Within PBE, the (100) surface of TiSnO4 in Cmmm (10.0 Å film) is found to have an ionization energy of 7.48 eV.